Task: estimate the r²SCAN result for an O atom (bonded to 2 In, 1 Ga and 1 Zn; 3.23 Å from the defect) at interstitial H (charge +1; as a hydroxyl; nearest metals Ga at 2.4 Å, In at 2.5 Å, Zn at 2.6 Å, In at 2.6 Å and Zn at 3.0 Å) in amorphous 2:1:1 indium-gallium-zinc oxide (remark: such values missed their lab check; a learned potential made the glass).
Answer: C_Q(¹⁷O) -3.20 MHz and EFG tensor asymmetry 0.68

Task: estimate the r²SCAN result for SiGe (F-43m) with N on 3.12% of the Si sites (7.3×10²⁰ cm⁻³) (ordered alloy, periodic array of neutral dopants, at the undoped r2SCAN lattice, no spin-orbit coupling) (remark: not checked against measurements).
Answer: calculated mean energy of the in-gap dopant band (VBM = 0) 0.43 eV, calculated lower edge of the impurity band (IB) in the bandgap relative to E_V 0.00 eV, calculated upper edge of the in-gap impurity band relative to the VBM 0.57 eV, fractional occupation of the impurity band in the band gap 50 %, N character of the in-gap impurity band 13 % and weight on the first coordination shell of N of the impurity band (IB) within the bandgap 35 %

Q: What does r2SCAN+rVV10 give for a 5-atom Cu cluster on bare β-Si3N4(0001) (lowest heaped or upright form) (remark: the surface is metastable, as it has a lower form)?
A: The smallest Cu-Cu separation within the cluster is 2.33 Å, the shortest distance to a surface N atom is 1.89 Å, the q_B(cluster) is 0.98 e, the net spin magnetisation of the cluster by Hirshfeld partitioning is 0.5 μ_B and the adhesion energy relative to the free cluster frozen in its supported geometry (positive = bound) is 10.77 eV.

Task: estimate the r²SCAN result for the fluorine-on-oxygen substitutional defect in amorphous indium-gallium-zinc oxide (In:Ga:Zn molar ratio of 1:4:1) (O position with first-shell Ga at 1.87, 2.10 Å and In at 2.18 Å in the undefected host, E_F at the CB minimum, (1/2)F₂ and (1/2)O₂ as energy references) (remark: a learned potential made the glass; not checked against measurements; one site in one model).
Answer: E_form, charge state +1 -1.54 eV and E_form, charge state -1 0.67 eV

Task: estimate the r2SCAN+rVV10 result for the reaction Mg-O + H2O → Mg-OH + H-O of one molecule with one Mg-O bond in amorphous MgAl₂O₄ network (at one 1.97 Å bond picked for a low transition state, with the attacked Mg bonded to 5 O, and the leaving O to 1 Al and 2 Mg at angles of 94° and 137° to the bond, in the product) (remark: a learned potential made the glass; other bonds change too; the molecule falls apart with no barrier; the attacked bond doesn't fully break).
Answer: d(Mg–O) between the attacked and leaving atoms 2.07 Å, Mg(attacked)–O(molecule) distance 2.15 Å, distance between the O of the molecule and the transferred H 1.50 Å and O(leaving)–H(transferred) distance 1.01 Å

Task: estimate the r2SCAN + SOC result for La₂Pd₂Pb [P4/mbm, tetragonal] (DFT-r2SCAN optimised crystal structure).
Answer: ballistic-limit conductance per cross-sectional area, current crossing the (001) plane 0.367 ×10¹⁵ S/m², ballistic-limit conductance per cross-sectional area, current crossing the (100) plane 0.301 ×10¹⁵ S/m², ballistic-limit conductance per cross-sectional area, current crossing the (110) plane 0.313 ×10¹⁵ S/m², ballistic-limit conductance per cross-sectional area, current crossing the (101) plane 0.375 ×10¹⁵ S/m² and ballistic-limit conductance per cross-sectional area, current crossing the (111) plane 0.377 ×10¹⁵ S/m²

Q: What does r2SCAN-D4//ωB97X-D3(BJ) give for gaseous OsBr4 (name: osmium tetrabromide) (remark: not checked against measurements; a ground state's spin is unsure)?
A: The vertical ionization potential is 8.37 eV, the IE_ad is 8.37 eV, the EA (vertical) is 2.35 eV and the adiabatic electron affinity E_ea is 3.40 eV.

Q: What does RPBE//rev-vdW-DF2 give for the (110) surface of Mo₃Si (trimolybdenum silicide) [Pm3̄n, cubic] (outer planes as cut: Mo2/Si2/Mo2/Mo2 at depths of 0.0/0.9/1.7/2.6 Å) (remark: not checked against measurements)?
A: The WF is 3.75 eV.

Task: estimate the optB88-vdW//r2SCAN+rVV10 result for the reaction [CH3O3S]* + Hf(NMe2)4 → NMe2* + [CH3O3S]Hf(NMe2)3* (Hf(NMe2)4 = tetrakis(dimethylamido)hafnium) at a full inhibitor layer of methanesulfonic acid (bound by MeSO3H + OH* → CH3SO3* + H2O; 4.2 per nm²), less one molecule per cell, on amorphous HfO₂ with 6.7 OH/nm² (1.19 nm² surface unit cell) (remark: not checked against measurements; from a constrained structure, not a true saddle; one patch of a glass that a learned potential made; the reference layer relaxed to a lower form).
Answer: apparent activation energy relative to the separated reactants -0.36 eV and E_a from the adsorbed state 0.74 eV

Q: What does PBE0-D3(BJ)//ωB97X-D3(BJ) give for electron-impact ion-pair formation from gas-phase NSi₂H₆ giving SiH₃NSiH₂⁺ and H⁻ (parent molecule: disilylaminyl radical) (remark: not checked against measurements)?
A: The minimum energy thermochemically required for the reaction at 0 K is 9.91 eV.

Task: estimate the r2SCAN with semicore states result for a Zn atom (bonded to 4 O at 1.93 to 2.08 Å) in amorphous 2:1:2 indium-gallium-zinc oxide (sample 4, generated by quenching, no defect introduced) (remark: such values missed their lab check; a learned potential made the glass; the sign means little, as η is near 1).
Answer: ⁶⁷Zn quadrupolar coupling constant C_Q 25.0 MHz

Task: estimate the B3LYP-D4/C-PCM result for Ge(OGeH₃)₃-GeH₃(aq) (initial state, bond at the dash not yet attacked).
Answer: Ge(central)–Ge(leaving) bond length 2.429 Å